DFT results

SOGGA run on Mg₃InGaO₆ in R3m finished: ⟨ε_∞⟩ = 3.623, isotropically averaged refractive index n(λ → ∞) = 1.903, refractive index difference n_e − n_o = -0.057
DFT (PBEsol) run on CsRbAuSb in P2₁/m finished: formation enthalpy = -0.48 eV per atom
r2SCAN+rVV10 run on K₅AuI₂Br₂ in Cm finished: calculated electronic band gap = 3.73 eV
G0W0+BSE run on TiAs₂O₆Cl₂ in P3̄ finished: binding energy E_bind of the lowest momentum-direct exciton = 1.377 eV, first bright exciton energy E_X = 5.451 eV, refractive index at λ = 589 nm from the Bethe–Salpeter equation = 1.762
r2SCAN meta-GGA run on Ga3AlSeTe5 in Cm finished: effective mass of electrons = 0.20 mₑ
PET-OMAD-S (machine-learned potential) run on KNa2Hg3SbP in R3m (remark: doubtful: it relaxed to a cell whose proportions differ from the given one's by over 8%) finished: atomic volume = 27.1 Å³ per atom
AM05 run on AgZr4InC2 in P-6m2 finished: atomic volume = 17.4 Å³ per atom
HSE06 hybrid DFT run on Ta₃NbV₂N₆ in P6̄ finished: formation enthalpy = -1.17 eV per atom
PBEsol+DMFT run on Ti₂RuSi₂ in Immm, -0.8% biaxial strain parallel to (001) finished: max. long-lived d moment (PM state) = 0.115 μ_B, largest instantaneous d-shell moment m_inst = 1.625 μ_B, QP mass enhancement = 1.165
PET-MAD-S 1.6 (machine-learned potential) run on TaTi₂Al₄ in I4/mmm finished: formation enthalpy = -0.30 eV per atom
CHGNet 0.3.0 (machine-learned potential) run on Ti2AlN in P63/mmc, +1% biaxial strain in the (0001) plane, other dimensions held (remark: without LO-TO splitting) finished: top zone-centre optical mode = 398 cm-1
rVV10 run on Zr3SeTe5 in P3m1 (remark: without LO-TO splitting) finished: top zone-centre optical mode = 217 cm-1
r2SCAN meta-GGA run on AgCuIn2Te4 in I-4 (remark: without LO-TO splitting) finished: top zone-centre optical mode = 170 cm-1
DFT (PBEsol) run on SrPtH₂ in R3̄m finished: Debye temperature from elastic constants = 190.1 K
r2SCAN+D4 run on indium oxide in C2/m finished: calculated electronic band gap = 1.24 eV [experiment: In2O3 (phase not stated): optical gap 3.7 eV (direct)]
HSE06 hybrid DFT run on Si₅CGe₄ in I4̄m2, P = 3 GPa finished: atomic volume = 18.2 Å³ per atom